First-principles data

## additional O atom in a-Ta50Si20N30, in one cell, at the highest saddle of the easiest endless path, with nearby atoms Ta 2.02, Ta 2.17, Ta 2.27 Å away, without zero-point energy
PBEsol on rescaled r2SCAN geometries results
remark: not checked against measurements; a site's energy may be too low, if the glass itself settled; a most stable site has a host atom moved to another place, and a lower one may have been missed; for H in metallic glasses such barriers are mostly above the measured ones; a learned potential made the glass
diffusion activation energy E_D: 2.24 eV

## additional O atom in a-Ta39Al14N47, in one cell, at the highest saddle of the easiest endless path, with nearby atoms Ta 2.01, Ta 2.03, Ta 2.11, Ta 2.45 Å away, without zero-point energy
r²SCAN results
remark: not checked against measurements; a most stable site has a host atom moved to another place, and a lower one may have been missed; a lower path may have been missed; for H in metallic glasses such barriers are mostly above the measured ones; a learned potential made the glass
diffusion activation energy E_D: 3.27 eV

## additional B atom in a-Ti60Ni40, mean over cells, without zero-point energy
PBEsol on rescaled r2SCAN geometries results
remark: not checked against measurements; a site's energy may be too low, if the glass itself settled; a most stable site has a host atom moved to another place, and a lower one may have been missed; the chain of hops may not join up in DFT; a learned potential made the glass
diffusion activation energy E_D: 1.76 eV

## an extra Cl atom in amorphous W64B20N16, in one cell, at the highest saddle of the easiest endless path, with nearby atoms W 2.22, W 2.27, W 2.31, W 2.44, N 2.53, N 2.55, W 2.57 Å away, without zero-point energy
PBEsol on rescaled r2SCAN geometries results
remark: not checked against measurements; a most stable site has a host atom moved to another place, and a lower one may have been missed; an unconverged hop may be higher; for H in metallic glasses such barriers are mostly above the measured ones; a learned potential made the glass
diffusion activation energy E_D: 4.86 eV

## additional F atom in a-W64B20N16, in one cell, at the highest saddle of the easiest endless path, with nearby atoms B 1.95, W 2.01, W 2.10 Å away, without zero-point energy
r²SCAN results
remark: not checked against measurements; a site's energy may be too low, if the glass itself settled; a most stable site has a host atom moved to another place, and a lower one may have been missed; one hop may have a higher saddle; for H in metallic glasses such barriers are mostly above the measured ones; a learned potential made the glass
diffusion activation energy E_D: 4.01 eV